crystal  symmetry  theory  result
rhombohedral K3Na3MnCl8  R-3m  r2SCAN + spin-orbit coupling  m_L(Mn) with spins along the c direction 0.005 μ_B; m_orb(Mn) for M ∥ a 0.004 μ_B
MnFe14Ga  Cmmm  r2SCAN + spin-orbit coupling  Mn orbital moment for magnetization along the b axis 0.000 μ_B; m_L(Mn) with spins along the c direction 0.003 μ_B
monoclinic MnPdAu  Cm  r2SCAN + spin-orbit coupling  μ_orb of Mn (spins ∥ [301]) 0.014 μ_B; Mn orbital moment for magnetization along the b axis 0.012 μ_B
Fe2Ni8Al  C2/m  r2SCAN + spin-orbit coupling  Fe orbital magnetic moment (spin quantization axis along [1 0 −0.81]) 0.055 μ_B; Fe orbital moment for magnetization along the b axis 0.052 μ_B
monoclinic Fe2Pd8Au  C2/m  r2SCAN + spin-orbit coupling  Fe orbital moment for magnetization along the b axis 0.061 μ_B
tetragonal Fe2CoAuN  P4/mmm  r2SCAN + spin-orbit coupling  m_orb(Au) for M ∥ a 0.053 μ_B
NbVSn4  I4/mcm  r2SCAN + spin-orbit coupling  m_L(Nb) with spins along the c direction -0.065 μ_B; m_L(Sn) with spins along the c direction -0.002 μ_B; m_orb(Sn) for M ∥ a -0.002 μ_B
tetragonal SrCo2Ga2B  P4/mmm  r2SCAN + spin-orbit coupling  m_L(Co) with spins along the c direction 0.020 μ_B; m_orb(Co) for M ∥ a 0.027 μ_B
tetragonal ScFe2Ga2C  P4/mmm  r2SCAN + spin-orbit coupling  μ_orb of Fe (spins ∥ [110]) 0.046 μ_B
orthorhombic Sc5TaCo6  Immm  r2SCAN + spin-orbit coupling  m_L(Ta) with spins along the c direction 0.017 μ_B; Ta orbital moment for magnetization along the b axis 0.006 μ_B
hexagonal CrAs  P63/mmc  r2SCAN + spin-orbit coupling  m_L(Cr) with spins along the c direction -0.006 μ_B; m_orb(Cr) for M ∥ a -0.004 μ_B
tetragonal CrRhIr  I4mm  r2SCAN + spin-orbit coupling  μ_orb of Ir (spins ∥ [1 −1 0]) 0.007 μ_B; μ_orb of Ir (spins ∥ [110]) 0.037 μ_B
monoclinic TiMo4Cr  C2/m  r2SCAN + spin-orbit coupling  Ti orbital magnetic moment (spin quantization axis along [0.41 0 1]) -0.004 μ_B; Cr orbital magnetic moment (spin quantization axis along [0.41 0 1]) -0.006 μ_B; Cr orbital moment for magnetization along the b axis -0.004 μ_B
rhombohedral Sc3MnFe8  R3m  r2SCAN + spin-orbit coupling  m_L(Mn) with spins along the c direction 0.003 μ_B; m_orb(Mn) for M ∥ a 0.003 μ_B
orthorhombic Co3Ir  Cmmm  r2SCAN + spin-orbit coupling  Ir orbital moment for magnetization along the b axis 0.108 μ_B; m_orb(Ir) for M ∥ a 0.099 μ_B
tetragonal MnPd9Al2  P4/mmm  r2SCAN + spin-orbit coupling  m_L(Mn) with spins along the c direction 0.013 μ_B; m_orb(Mn) for M ∥ a 0.014 μ_B
monoclinic CrFe2Pd8  C2/m  r2SCAN + spin-orbit coupling  Cr orbital moment for magnetization along the b axis 0.013 μ_B; Fe orbital moment for magnetization along the b axis 0.059 μ_B; Cr orbital magnetic moment (spin quantization axis along [0.06 0 1]) 0.009 μ_B; Fe orbital magnetic moment (spin quantization axis along [0.06 0 1]) 0.061 μ_B
Ag2Cr2AsS6  C2/m  r2SCAN + spin-orbit coupling  Cr orbital magnetic moment (spin quantization axis along [1 0 −0.08]) -0.017 μ_B
tetragonal Fe4Au  I4/m  r2SCAN + spin-orbit coupling  m_L(Fe) with spins along the c direction 0.048 μ_B; m_orb(Fe) for M ∥ a 0.048 μ_B
hexagonal Ba5Ru2O9Cl2  P63/mmc  r2SCAN + spin-orbit coupling  m_L(Ru) with spins along the c direction -0.016 μ_B; m_orb(Ru) for M ∥ a -0.014 μ_B
tetragonal Fe2RhIr9  P4/mmm  r2SCAN + spin-orbit coupling  m_L(Fe) with spins along the c direction 0.094 μ_B; Fe orbital moment for magnetization along the b axis 0.099 μ_B; Rh orbital moment for magnetization along the b axis 0.003 μ_B
orthorhombic ZrCo5Ga7  Imm2  r2SCAN + spin-orbit coupling  Zr orbital moment for magnetization along the b axis 0.009 μ_B; m_L(Zr) with spins along the c direction 0.009 μ_B
Fe(SeO3)2  P21/c  r2SCAN + spin-orbit coupling  Fe orbital magnetic moment (spin quantization axis along [0.71 0 1]) 0.006 μ_B; Fe orbital moment for magnetization along the b axis 0.014 μ_B
rhombohedral AuCrS2  R3m  r2SCAN + spin-orbit coupling  m_L(Cr) with spins along the c direction -0.017 μ_B
hexagonal CrMnGaC  P63mc  r2SCAN + spin-orbit coupling  m_L(Mn) with spins along the c direction 0.011 μ_B; m_orb(Mn) for M ∥ a 0.011 μ_B
trigonal Tl3Fe2Cl9  P-3m1  r2SCAN + spin-orbit coupling  m_L(Fe) with spins along the c direction 0.033 μ_B; m_orb(Fe) for M ∥ a 0.031 μ_B
tetragonal TiNbPt6  P4/mmm  r2SCAN + spin-orbit coupling  m_L(Ti) with spins along the c direction 0.017 μ_B; m_orb(Ti) for M ∥ a 0.008 μ_B; m_orb(Nb) for M ∥ a -0.003 μ_B
trigonal Cs2CaMnBr6  P-3m1  r2SCAN + spin-orbit coupling  m_orb(Mn) for M ∥ a 0.013 μ_B; Mn orbital magnetic moment (spin quantization axis along [0.50 1 0.02]) 0.013 μ_B
orthorhombic WCrP2  Pmc21  r2SCAN + spin-orbit coupling  m_orb(Cr) for M ∥ a 0.044 μ_B; Cr orbital moment for magnetization along the b axis 0.019 μ_B
rhombohedral HfMn2  R-3m  r2SCAN + spin-orbit coupling  m_L(Hf) with spins along the c direction -0.024 μ_B; m_orb(Hf) for M ∥ a -0.047 μ_B
VCrIrPt  Pmmm  r2SCAN + spin-orbit coupling  m_L(Pt) with spins along the c direction 0.018 μ_B
YMg2Co  Cmcm  r2SCAN + spin-orbit coupling  m_L(Y) with spins along the c direction -0.006 μ_B